Simulation summary

We ran r²SCAN on a Ga atom (bonded to 5 O; 2.67 Å from the defect) at an O vacancy (charge 0; the missing O was bonded to 1 In, 1 Ga and 2 Zn; nearest metals Zn at 1.4 Å, Zn at 1.7 Å, In at 2.3 Å, Ga at 2.7 Å and Ga at 3.1 Å) in InGaZnO₄ (amorphous, quench rate = 3 K/ps) (remark: not checked against measurements; a learned potential made the glass; includes a lasting rearrangement of the glass; with the core hole its sign may differ) and found that its initial-state Ga 1s binding-energy shift (relative to its element's mean in the defect-free film) is 0.58 eV and its initial-state Ga 1s binding-energy shift (relative to the same atom without the defect) is 0.35 eV.